First-principles data

We ran Boltzmann equation in PET-OMat, on a structure that the potential relaxed and DFT didn't on monoclinic Ag2Ni2TeO6 (space group C2/m, monoclinic) (temperature: 300) and found that its share of the lattice thermal conductivity that is tunnelling between modes at 300 K by the Boltzmann equation in a learned potential is 1.39 %, its share of the heat-carrying phonons' scattering that is by four-phonon collisions at 300 K by the Boltzmann equation in a learned potential is 10.0 %, its free path beyond which half of the heat is carried at 300 K by the Boltzmann equation in a learned potential is 61.6 nm, its lattice thermal conductivity along a at 300 K by the Boltzmann equation in a learned potential is 11.38 W/(m K), its lattice thermal conductivity along b at 300 K by the Boltzmann equation in a learned potential is 13.24 W/(m K) and its lattice thermal conductivity along c at 300 K by the Boltzmann equation in a learned potential is 14.48 W/(m K). When rhombohedral TaCo4Ga3 (space group R-3m, rhombohedral) is calculated with DFT-r2SCAN, the net magnetic moment is 0.32 μB per atom. When trigonal Na2YO2F (space group P-3m1, trigonal) is calculated with DFT-r2SCAN, the formation energy is -3.01 eV per atom. When rhombohedral Ag5Zn4Al (space group R-3m, rhombohedral) is calculated with DFT-r2SCAN, the density is 8.82 g/cm³, the energy above competing phases is 23 meV/atom, the cohesive energy is 2.41 eV/atom and the states at Fermi level is 0.22 per eV per atom. When cubic Hf3Pt3Sb4 (space group I-43d, cubic) is calculated with DFT-HSE06, the theoretical least direct gap is 1.49 eV. When tetragonal Mg2SeS (space group P-4m2, tetragonal) is calculated with DFT-r2SCAN, the shear modulus is 19 GPa and the Young's modulus is 52 GPa. We ran DFT-HSE06 on hexagonal CaAs2O6 (space group P63/mcm, hexagonal) (temperature: 300) and found that its lattice thermal conductivity in its best direction at 300 K by the Boltzmann equation in HSE06 is 25.95 W/(m K), its mean lattice thermal conductivity with one isotope of each element at 300 K by the Boltzmann equation in HSE06 is 20.10 W/(m K), its share of the heat-carrying phonons' scattering that is by four-phonon collisions at 300 K by the Boltzmann equation in HSE06 is 3.6 %, its free path beyond which half of the heat is carried at 300 K by the Boltzmann equation in HSE06 is 57.4 nm, its lattice thermal conductivity along a at 300 K by the Boltzmann equation in HSE06 is 25.95 W/(m K) and its lattice thermal conductivity along b at 300 K by the Boltzmann equation in HSE06 is 25.95 W/(m K). When CaBe2Sb2 (space group C2/m) is calculated with DFT-HSE06, the net magnetic moment is 0.00 μB per atom. We ran linear response in r2SCAN on cubic BaNbO3 (spin-orbit: if heavy) and found that its electron-phonon coupling λ is 0.20. We ran DFT-r2SCAN on hexagonal Mg4Ga2SiB2 (space group P-6m2, hexagonal) and found that its shear modulus is 38 GPa and its Young's modulus is 98 GPa. We ran Boltzmann equation in r2SCAN+U on triclinic La3Mo2O10 (space group P1, triclinic) (remark: without scattering by spins) and found that its ratio of the lattice thermal conductivity in r2SCAN+U at 300 K in the best direction to that in the worst is 1.3, its lattice thermal conductivity in r2SCAN+U at 300 K in the worst direction is 2.04 W/(m K) and its mean lattice thermal conductivity at 300 K by the Boltzmann equation in r2SCAN+U is 2.28 W/(m K). When SrRh2Si2 (space group I4/mmm) is calculated with DFT-r2SCAN, the volume is 17.9 Å³ per atom. We ran DFT-r2SCAN on the (100) face of orthorhombic ScAlN2 (space group Pna21, orthorhombic) and found that its surface energy is 1.82 J/m². We ran DFT-r2SCAN on NaCaTiTaO6 (space group Pc) and found that its shear modulus is 95 GPa and its Young's modulus is 237 GPa. We ran DFT-r2SCAN on orthorhombic Co3BO6 (space group Pnma, orthorhombic) and found that its formation energy is -1.61 eV per atom. We ran DFT-r2SCAN on tetragonal Mo5IrB4 (space group P4/m, tetragonal) and found that its net magnetic moment is 0.00 μB per atom. When orthorhombic Cs2K2O (space group Cmcm, orthorhombic) is calculated with DFT-r2SCAN, the volume is 49.8 Å³ per atom. We ran r2SCAN+rVV10 on the (130) face of monoclinic Se8S (space group C2, monoclinic) (alternative slab cut) and found that its surface energy is 0.22 J/m². When cubic SnV2O7 (space group Pa-3, cubic) is calculated with DD-RSH-CAM with spin-orbit coupling, the theoretical excess of the least direct gap over the band gap by DD-RSH-CAM is 0.00 eV. When monoclinic SnF3 (space group C2/c, monoclinic) is calculated with the Bethe-Salpeter equation (on r2SCAN's bands), the binding energy of the lowest singlet exciton by the Bethe-Salpeter equation is 1.045 eV, the height of the lowest singlet exciton above the lowest triplet is 698.6 meV, the best-polarised oscillator strength of the first bright exciton is 8.0 per nm³, the total oscillator strength of the first bright exciton is 2.68 per nm³, the separation of the lowest singlet from the first that isn't dark is 142 meV and the height of the first bright exciton above the lowest singlet is 142 meV. We ran DFT-r2SCAN on orthorhombic Al20Si4P15 (space group Pmma, orthorhombic) and found that its energy above competing phases is 49 meV/atom, its cohesive energy is 4.15 eV/atom and its states at Fermi level is 0.09 per eV per atom. We ran DFT-r2SCAN on antiperovskite Ti3InN and found that its net magnetic moment is 0.00 μB per atom. When tetragonal Tl4AgGaTe4 (space group P-42m, tetragonal) (temperature: 300) is calculated with Boltzmann equation in r2SCAN, the mean width of the phonons, as a share of their frequency, at 300 K by the Boltzmann equation in r2SCAN is 62.41 %. When orthorhombic manganese germanium nitride (space group Pna21, orthorhombic) is calculated with DFT-r2SCAN, the largest atomic moment is 3.86 μB, the magnetisation is 0.00 T and the lead of parallel spins over the best other order is -224 meV per magnetic atom. Experiment gives MnGeN2 (Pna21) an ordered moment of 3.5 μB (for Mn, 298 K).